Computed values

When Sr₃Ca₃As₄Bi₂ in P6̄2m is calculated with MS-B86bl, the heat of formation is -1.0 eV/atom.
When Bi₄Hf₄Cd₃Mg in Amm2 is calculated with PET-OMat-S (machine-learned potential), the heat of formation is -0.1 eV/atom.
We ran MACE-MPA-0 (machine-learned potential) on HfCdGa2 in P4/mmm and found that its heat of formation is -0.3 eV/atom.
We ran OFR2 on Au4In3Sn3Sb2 in R3m (remark: doubtful: it includes the strain energy of another functional's geometry) and found that its heat of formation is -0.1 eV/atom.
We ran DFT-PBEsol on Pt₃CoCa₂ in R3̄m (remark: not the ground state) and found that its heat of formation is -0.7 eV/atom.
We ran DFT-PBEsol on IrTi₅ in P4/mmm and found that its heat of formation is -0.3 eV/atom.
When AlB₃N₃P in Amm2 is calculated with AM05 (remark: doubtful: it includes the strain energy of another functional's geometry), the heat of formation is -0.4 eV/atom.
When SnPb2Si13 in P-42m is calculated with vdW-DF-cx (remark: doubtful: it includes the strain energy of another functional's geometry), the heat of formation is 0.2 eV/atom.